bare InP(110), etch step *InF + F2(g) → *InF-F + F (on 1 P) (F2 splitting its F-F bond; once the site has reacted with 1 F2), 1.47 nm² cell
functional: r2SCAN+rVV10
remark: the saddle covers only a later part of the step
In-F separation at the saddle point (bond formed in the reaction): 3.06 Å
F–F distance at the saddle point, bond broken by the reaction: 2.74 Å
lower bound on the imaginary-mode wavenumber of the transition state: 69 cm^-1